DFT results

Formula & Space group & System & Method & Result \\
\hline
ZrMoS2Te2 & Cm & sheet, 2 layers & rVV10 & density of states within about 0.2 eV of the Fermi level 0.816 states/eV per atom \\
Al$_2$GaRhSc$_3$Sn$_2$(010) & Amm2, no. 38 & 17.9 Å thick layer & SG4 & density of states within about 0.2 eV of the Fermi level 0.413 states/eV per atom \\
Al$_3$Co$_2$Zn & P4/mmm, no. 123 & - & DFT (r2SCAN) & density of states within about 0.2 eV of the Fermi level 0.233 states/eV per atom; spin polarisation near the Fermi level 45.03 %; largest spin moment on one atom 0.790 μB \\
delta-Al$_3$Pd$_2$ & - & substitutional Sn on the Pd site (Sn$_{Pd}$), 1 of 18 replaced & hybrid DFT (HSE06) & substitution energy 3.17 eV \\